First-principles data

Compound	Case	Method	Remark	Mean internuclear distance r of the bonds taking part in the stretch [Å]
alpha-cristobalite SiO<sub>2</sub> (101) surface carrying 4.9 × 10¹⁴ single silanols/cm²	band of the antisymmetric C-H stretch of CH3 bonded to In (4 modes per cell) at the reacting site after the step O-H* + InMe3 → O-InMe2* + CH4, simulation cell of 1.6 nm²	GGA-PBEsol	the product may have lower forms	1.100